Computed values

| Compound | Space group | Case | Functional | Result |
|---|---|---|---|---|
| B2 VRu | Pm$\bar{3}$m | Ir-on-vanadium substitution (Ir$_{\mathrm{V}}$), substitution level 1/16 | DFT-HSE06 | electronic density of states near the Fermi level (within about 0.4 eV) 0.647 states/eV per atom |
| Nb$_{2}$FeGa$_{3}$ | P6$_{3}$/mmc | Ru-on-Fe substitution (RuFe), substitution level 1/6 | MVS | electronic density of states near the Fermi level (within about 0.4 eV) 0.563 states/eV per atom; DOS spin polarization near E$_{F}$ -30.83 %; M$_{tot}$ per cell 11.34 Bohr magnetons; largest local spin magnetic moment μ$_{spin}$ 2.415 Bohr magnetons |
| Sr2CaIr | Pnma | Fe substituting for Ir, 1 in 8 | DFT-r2SCAN | electronic density of states near the Fermi level (within about 0.4 eV) 0.564 states/eV per atom; DOS spin polarization near E$_{F}$ 2.68 %; M$_{tot}$ per cell 2.291 Bohr magnetons; largest local spin magnetic moment μ$_{spin}$ 2.945 Bohr magnetons |
| PuIr$_{2}$ | Fd$\bar{3}$m | neutral Pu-site vacancy (VPu), 24-atom host supercell | DFT-r2SCAN | electronic density of states near the Fermi level (within about 0.4 eV) 1.321 states/eV per atom; DOS spin polarization near E$_{F}$ 64.50 %; M$_{tot}$ per cell 31.81 Bohr magnetons; largest local spin magnetic moment μ$_{spin}$ 4.809 Bohr magnetons |
| ZrPd14Au | P4/mmm | neutral Zr-on-Pd antisite (site 5 of 5), 32-atom cell | DFT-r2SCAN | electronic density of states near the Fermi level (within about 0.4 eV) 0.800 states/eV per atom |
| Na$_{2}$AgPbCl$_{6}$ | R3 | F-on-Cl substitution (FCl) (site 2 of 2), substitution level 1/24 | DFT-PBEsol | electronic density of states near the Fermi level (within about 0.4 eV) 0.276 states/eV per atom |
| SnSi$_{5}$ | Cmc2$_{1}$ | - | DFT-r2SCAN | electronic density of states near the Fermi level (within about 0.4 eV) 0.046 states/eV per atom |
| TaRhCoZn | I$\bar{4}$m2 | neutral Co-on-Rh antisite (CoRh), 32-atom host supercell | DFT-PBEsol | electronic density of states near the Fermi level (within about 0.4 eV) 0.428 states/eV per atom |
| Sr$_{4}$FeCo$_{3}$N$_{8}$ | Cm | - | DFT-PBEsol | electronic density of states near the Fermi level (within about 0.4 eV) 0.611 states/eV per atom; energy of mixing ΔE$_{mix}$ (reference states: SrFeN$_{2}$ and SrCoN$_{2}$, both in space group Cmce) -6.150 meV atom⁻¹ |
| CsCl-type TiCo | - | - | MS1 | electronic density of states near the Fermi level (within about 0.4 eV) 0.597 states/eV per atom; DOS spin polarization near E$_{F}$ 53.83 %; largest local spin magnetic moment μ$_{spin}$ 1.370 Bohr magnetons |
| Y$_{2}$Pt$_{5}$Cu$_{5}$ | Pmmm | neutral Pt-site vacancy (VPt) (next to 4 Cu, 5 Pt and 3 Y), 24-atom host supercell | DFT-PBEsol | electronic density of states near the Fermi level (within about 0.4 eV) 0.389 states/eV per atom |
| CaAu6Zn6 | C2/m | Ga substituting for Zn (site 2 of 2), 1 in 12 | r²SCAN+D3(BJ)-ATM | electronic density of states near the Fermi level (within about 0.4 eV) 0.273 states/eV per atom |
| NbPdSi | Pnma | - | LAK | electronic density of states near the Fermi level (within about 0.4 eV) 0.515 states/eV per atom |
| Ba$_{3}$Zn$_{2}$Pb$_{4}$ | C2/m | - | BEEF-vdW | electronic density of states near the Fermi level (within about 0.4 eV) 0.354 states/eV per atom |
| NiPtSn | P2$_{1}$/m | - | DFT (LDA) | electronic density of states near the Fermi level (within about 0.4 eV) 0.622 states/eV per atom |
| Fe$_{4}$Pt$_{3}$Ni$_{5}$ | P4/mmm | neutral Pt-site vacancy (VPt) (next to 8 Fe and 4 Ni), 48-atom host supercell | DFT-PBEsol | electronic density of states near the Fermi level (within about 0.4 eV) 1.152 states/eV per atom; DOS spin polarization near E$_{F}$ -34.37 %; M$_{tot}$ per cell 59.09 Bohr magnetons; largest local spin magnetic moment μ$_{spin}$ 2.766 Bohr magnetons |
| TaRhNi$_{4}$ | F$\bar{4}$3m | - | AM05 | electronic density of states near the Fermi level (within about 0.4 eV) 1.181 states/eV per atom |
| PdAuAg6 | P-6m2 | - | rMS-RPBEl | electronic density of states near the Fermi level (within about 0.4 eV) 0.285 states/eV per atom |
| BaSrGe2 | Pmc21 | La substituting for Ba, 1 in 8 | DFT-HSE06 | electronic density of states near the Fermi level (within about 0.4 eV) 0.344 states/eV per atom |
| Pd$_{11}$PtAl$_{4}$ | Amm2 | - | DFT-PBEsol | electronic density of states near the Fermi level (within about 0.4 eV) 0.621 states/eV per atom; energy of mixing ΔE$_{mix}$ (reference states: Pt$_{3}$Al and Pd$_{3}$Al, both in space group P4/mbm) -3.005 meV atom⁻¹ |
| Pd2Al | Pnma | Au substituting for Al, 1 in 8 | DFT (LDA) | electronic density of states near the Fermi level (within about 0.4 eV) 0.372 states/eV per atom |
| Zr$_{2}$FeAl$_{3}$ | R$\bar{3}$m | - | BEEF-vdW | electronic density of states near the Fermi level (within about 0.4 eV) 0.934 states/eV per atom; DOS spin polarization near E$_{F}$ -5.11 %; largest local spin magnetic moment μ$_{spin}$ 2.008 Bohr magnetons |
| Ca$_{2}$Ir$_{3}$PtSi$_{4}$ | C222 | Ga-on-Si substitution (GaSi) (site 2 of 3), substitution level 1/12 | r²SCAN+SOC | electronic density of states near the Fermi level (within about 0.4 eV) 0.429 states/eV per atom |
| Sc$_{2}$Ni$_{12}$P$_{7}$ | P$\bar{6}$ | neutral P-site vacancy (VP) (3-fold site), 42-atom host supercell | DFT-PBEsol | electronic density of states near the Fermi level (within about 0.4 eV) 0.558 states/eV per atom |
| Sc$_{4}$Mn$_{4}$Pb$_{3}$Si | I4mm | - | DFT-PBEsol | electronic density of states near the Fermi level (within about 0.4 eV) 0.831 states/eV per atom; DOS spin polarization near E$_{F}$ -13.51 %; shear modulus (VRH average) 42.74 GPa; VRH Young's modulus 111.2 GPa; highest phonon frequency at q = 0 for the cell used in the calculation 307.4 cm⁻¹; largest local spin magnetic moment μ$_{spin}$ 2.371 Bohr magnetons |
| TiS | P63/mmc | - | DFT-PBEsol | electronic density of states near the Fermi level (within about 0.4 eV) 0.558 states/eV per atom |
| Pt$_{3}$AuPd$_{2}$Cu$_{6}$ | I4mm | - | DFT-r2SCAN | electronic density of states near the Fermi level (within about 0.4 eV) 0.709 states/eV per atom; energy of mixing ΔE$_{mix}$ (reference states: Pt$_{2}$PdCu$_{3}$ and Au$_{2}$PdCu$_{3}$, both in space group P4/mmm) -6.003 meV atom⁻¹ |
| RhNi | I41/amd | neutral Rh vacancy, 36-atom cell | DFT-r2SCAN | electronic density of states near the Fermi level (within about 0.4 eV) 1.615 states/eV per atom |
| TaIrNiZn | I$\bar{4}$m2 | Fe-on-Ir substitution (FeIr), substitution level 1/8 | HISS | electronic density of states near the Fermi level (within about 0.4 eV) 0.212 states/eV per atom |
| Ni$_{2}$Sn$_{2}$Sb | P$\bar{1}$ | As-on-Sb substitution (AsSb), substitution level 1/6 | BEEF-vdW | electronic density of states near the Fermi level (within about 0.4 eV) 0.456 states/eV per atom |
| Pt$_{4}$AlGa | Pmc2$_{1}$ | - | DFT-r2SCAN | electronic density of states near the Fermi level (within about 0.4 eV) 0.375 states/eV per atom |
| Mo$_{10}$Si$_{5}$P | C2 | neutral Mo-site vacancy (VMo) (6-fold site), 32-atom host supercell | DFT-r2SCAN | electronic density of states near the Fermi level (within about 0.4 eV) 0.594 states/eV per atom |